* trigonal Mo<sub>2</sub>Se<sub>3</sub>Te<sub>5</sub>W<sub>2</sub> (space group #156): rev-vdW-DF2 a 3.444 angstrom, c 27.42 angstrom
* monoclinic Al<sub>2</sub>Ga<sub>3</sub>InN<sub>6</sub> (space group #8): PBE a 16.89 angstrom, cell length b 3.236 angstrom, c 5.282 angstrom
* tetragonal SSeZn<sub>2</sub> (space group #115), Sb incorporated on the S sublattice (Sb<sub>S</sub>), 1 in 8: PBE a 3.998 angstrom, c 5.576 angstrom, mean dopant–neighbour distance over the 4 closest atoms 2.595 angstrom, change in cell volume per atom 2.262 %
* MgZnO2 (space group Pmc21), Y substituting for Mg, 1 in 8: r2SCAN a 3.326 angstrom, cell length b 5.688 angstrom, c 5.176 angstrom, mean dopant–neighbour distance over the 4 closest atoms 2.149 angstrom, change in cell volume per atom 3.697 %
* hexagonal MoN<sub>2</sub>Ti (space group #187): PBEsol a 2.867 angstrom, c 5.340 angstrom, ρ 7.509 g cm⁻³, mean nearest-neighbour distance 2.124 angstrom, minimum nearest-neighbour distance 2.123 angstrom
* CuInSn2P4 (space group I-4): PBEsol a 5.694 angstrom, c 11.38 angstrom
* antifluorite K<sub>2</sub>Se: LDA a 7.466 angstrom [measured: a = 7.692 Å (antifluorite)]
* WS2, sheet: PBE a 3.200 angstrom, cell length b 5.726 angstrom, mean nearest-neighbour distance 2.428 angstrom, out-of-plane distance between the outermost atoms 3.487 angstrom, average distance from S to its 3 nearest neighbors 2.452 angstrom
* AlI<sub>2</sub>Pd<sub>5</sub>, isolated sheet: PBEsol a 4.025 angstrom, out-of-plane distance between the outermost atoms 7.138 angstrom
* cubic F<sub>6</sub>NiRb<sub>2</sub> (space group #225), O incorporated on the F sublattice (O<sub>F</sub>), 4.17% O: PBEsol a 8.421 angstrom, mean nearest-neighbor distance d<sub>NN</sub> of the dopant site 1.726 angstrom, change in cell volume per atom 0.355 %
* rhombohedral C<sub>5</sub>Hf<sub>4</sub>Zr (space group #166), B incorporated on the C sublattice (B<sub>C</sub>) (site 1 of 3), 6.67% B: PBE a 3.301 angstrom, c 40.48 angstrom, mean dopant–neighbour distance over the 6 closest atoms 2.384 angstrom, change in cell volume per atom 0.656 %
* cubic Cu<sub>4</sub>MgSn (space group #216): r2SCAN a 6.990 angstrom [measured: a = 7.044 Å (cubic, ordered Cu2Mg (C15) type, X-ray diffraction)]